DFT results

compound & symmetry & case & theory & result \\
\hline
aluminium & Fm$\bar{3}$m & Ti_Al + O_i defect complex, separated by 2.04 Å, 3 host atoms adjacent to both, 3 Al around O, 108-site supercell & r2SCAN & relaxation volume change ΔV$_{rel}$ on pairing 1.6 Å³; maximum displacement d$_{max}$ of the host atoms 0.16 Å; partial charge on titanium from Bader analysis 1.05 e; d$_{min}$(Ti-Al) 2.75 Å; off-centre shift of titanium relative to its lattice site 0.12 Å; partial charge on oxygen from Bader analysis -1.77 e \\
copper & Fm$\bar{3}$m & Al_Cu + N_i defect complex, separated by 1.85 Å, 4 host atoms adjacent to both, 5 Cu around N, 108-site supercell & r2SCAN & relaxation volume change ΔV$_{rel}$ on pairing -0.6 Å³; maximum displacement d$_{max}$ of the host atoms 0.15 Å; partial charge on aluminum from Bader analysis 1.95 e; d$_{min}$(Al-Cu) 2.46 Å; off-centre shift of aluminum relative to its lattice site 0.16 Å; partial charge on nitrogen from Bader analysis -1.55 e \\
copper dialuminide & I4/mcm & Ti_Al + H_i defect complex, θ phase structure, 96-site supercell, 1.87 Å apart, sharing 2 host neighbours, H beside 2 Al & r2SCAN & relaxation volume change ΔV$_{rel}$ on pairing -1.5 Å³; maximum displacement d$_{max}$ of the host atoms 0.48 Å; partial charge on titanium from Bader analysis 1.20 e; d$_{min}$(Ti-Al) 2.71 Å; off-centre shift of titanium relative to its lattice site 0.47 Å; partial charge on hydrogen from Bader analysis -0.93 e \\
iridium & Fm$\bar{3}$m & C-N interstitial pair, pair at 2.16 Å in a cell of 108 lattice sites, bridged by 3 host atoms, 6 Ir in the first shell of C, 4 in that of N & r2SCAN & relaxation volume change ΔV$_{rel}$ on pairing 0.3 Å³; maximum displacement d$_{max}$ of the host atoms 0.38 Å; partial charge on carbon from Bader analysis -0.54 e; d$_{min}$(C-Ir) 1.95 Å; partial charge on nitrogen from Bader analysis -0.82 e; d$_{min}$(N-Ir) 1.84 Å \\
ruthenium metal & P6$_{3}$/mmc & Al_Ru + H_i defect complex, separated by 3.28 Å, 3 host atoms adjacent to both, 6 Ru around H, 96-site supercell & r2SCAN & relaxation volume change ΔV$_{rel}$ on pairing -0.1 Å³; maximum displacement d$_{max}$ of the host atoms 0.05 Å; partial charge on aluminum from Bader analysis 2.00 e; d$_{min}$(Al-Ru) 2.66 Å; off-centre shift of aluminum relative to its lattice site 0.00 Å; partial charge on hydrogen from Bader analysis -0.20 e \\
metallic rhodium & Fm$\bar{3}$m & C_i–C_i defect pair, 108-site cell, pair separation 2.88 Å, 2 common host neighbours, 6 Rh neighbours for each C & r2SCAN & relaxation volume change ΔV$_{rel}$ on pairing -0.1 Å³; maximum displacement d$_{max}$ of the host atoms 0.13 Å; partial charge on carbon from Bader analysis -0.55 e; d$_{min}$(C-Rh) 1.97 Å \\
nickel monoaluminide & Pm$\bar{3}$m & complex of two titanium atoms replacing two aluminum atoms, CsCl type structure, 108-site supercell, 4.99 Å apart, on lattice sites 4.96 Å apart, sharing 1 host neighbour & r2SCAN & relaxation volume change ΔV$_{rel}$ on pairing 0.3 Å³; maximum displacement d$_{max}$ of the host atoms 0.02 Å; partial charge on titanium from Bader analysis 1.38 e; d$_{min}$(Ti-Ni) 2.47 Å; off-centre shift of titanium relative to its lattice site 0.02 Å \\